First-principles data

formula; symmetry; system; method; E_surf [J/m^2]
cubic Mg3Ni2Ge; Fd-3m; (100) face, spin polarisation off; r2SCAN; 1.35
orthorhombic Sr2NiO4; Pnma; (210) face; r2SCAN; 0.67